First-principles data

PtAlGe [F-43m, no. 216] by AM05 -> volume 17 Å^3/atom